Calculated properties

Calculations on tricarbonyl(trimethylenemethane)ruthenium adsorbed on a full inhibitor layer of 1,3-dimethylimidazol-2-ylidene (bound by IMe → C5H7N2* + ½ H2; 3.4 per nm²), less one molecule per cell, on clean (100) surface of TiN (surface cell area 1.78 nm²) with r²SCAN+rVV10 (remark: not checked against measurements) yield a molecular ΔE$_{ads}$ (negative for binding) of -0.83 eV. Calculations on trimethylgallium adsorbed on a full inhibitor layer of (dimethylamino)trimethylsilane (bound by SiMe3(NMe2) + H* → SiC3H9* + C2H7N; 2.5 per nm²), less one molecule per cell, on amorphous HfO$_{2}$ surface with an OH density of 6.7 nm⁻² (surface cell area 1.19 nm²) with optB88-vdW//r²SCAN+rVV10 (remark: not checked against measurements; one patch of a glass that a learned potential made) yield a molecular ΔE$_{ads}$ (negative for binding) of -1.12 eV. With optB88-vdW//r²SCAN+rVV10, we obtain for H2 adsorbed on a full inhibitor layer of pyrrole (bound by pyrrole → C4H4N* + ½ H2; 4.7 per nm²) on bare W(110) surface (surface cell area 1.48 nm²) (remark: r2SCAN+rVV10 missed its lab check on layers' densities and losses) a molecular ΔE$_{ads}$ (negative for binding) of -0.05 eV. Calculations on dicarbonyl(cyclopentadienyl)cobalt adsorbed on a full inhibitor layer of acetic acid (bound by AcOH + OH* → C2H3O2* + H2O; 3.4 per nm²) on amorphous SiO$_{2}$ surface with an OH density of 4.1 nm⁻² (surface cell area 1.45 nm²) with optB88-vdW//r²SCAN+rVV10 (remark: not checked against measurements; one patch of a glass that a learned potential made; the slab has a lower form) yield a molecular ΔE$_{ads}$ (negative for binding) of -0.82 eV.